Simulation summary

formula; system; functional; remark; result
hydroxylated alpha-Al2O3 (0001) surface with 15.3 bridging OH groups per square nanometre; reaction O-H* + InMe3 → O-InMe2* + CH4 (first ligand exchange), 1.37 nm² surface cell; r²SCAN+rVV10; -; r(In-O), bond formed, in the product geometry 2.07 Å
hydroxylated monoclinic HfO2(001), with 7.6 bridging OH per nm²; reaction O-H* + InMe3 → O-InMe2* + CH4 (first ligand exchange), 1.06 nm² supercell; r²SCAN+rVV10; -; length of the new indium–oxygen bond in the reaction product 2.21 Å
hydroxylated β-Ga2O3(010) with 5.8 terminal and 5.8 bridging OH/nm²; reaction O-H* + InCl3 → O-InCl2* + HCl (first ligand exchange), 1.37 nm² surface cell; r²SCAN+rVV10; -; r(In-O), bond formed, in the product geometry 2.07 Å
amorphous InGaZnO4 with 6.9 OH per nm²; "reaction O-InMe(dmp)* + H2O → O-In(OH)(dmp)* + CH4 (co-reactant's ligand exchange; following O-H* + InMe2(dmp) → O-InMe(dmp)* + CH4; the grafted In is bonded to two O of the surface; dmp = 3-dimethylaminopropyl), 1.16 nm² cell"; r²SCAN+rVV10; one patch of a glass that a learned potential made; length of the new indium–oxygen bond in the reaction product 2.01 Å
hydroxylated rutile SnO2(110) with 4.7 on-top OH and 4.7 bridging OH per square nanometre; reaction O-H* + InCl3 → O-InCl2* + HCl (first ligand exchange), 1.29 nm² surface cell; r²SCAN+rVV10; "other bonds change too; sensitive to the slab's thickness"; r(In-O), bond formed, in the product geometry 2.09 Å
hydroxylated wurtzite ZnO(0001) with 5.6 bridging OH/nm²; reaction O-H* + In(NMe2)3 → O-In(NMe2)2* + HNMe2 (first ligand exchange), 1.08 nm² surface cell; r²SCAN+rVV10; the polar slab has an unscreened field; r(In-O), bond formed, in the product geometry 2.13 Å
hydroxylated α-cristobalite SiO2(101) with 4.9 single silanols per nm²; "reaction Hf-O-H* + InMe3 → Hf-O-InMe2* + CH4 (next cycle's ligand exchange; following O-H* + HfCl4 → O-HfCl3* + HCl and then O-HfCl3* + H2O → O-HfCl2(OH)* + HCl and then O-HfCl2(OH)* + H2O → O-HfCl(OH)2* + HCl and then O-HfCl(OH)2* + H2O → O-Hf(OH)3* + HCl; the grafted Hf is bonded to one O and one OH of the surface), 1.63 nm² surface cell"; r²SCAN+rVV10; -; r(In-O), bond formed, in the product geometry 2.10 Å